Calculations on the (110) surface of WAl in Fd-3m (8.8 Å film) with DFT (r2SCAN) yield a work function of 4.72 eV.